DFT results

Q: What does HSE06+D3(BJ) give for InSb₃SeTe₅ (No. 6)?
A: The formation energy per atom is -0.21 eV/atom.

Q: What does r2SCAN+D3(BJ)+SOC give for Hf₃Ta₃Sn₂ (No. 155)?
A: The formation energy per atom is -0.13 eV/atom.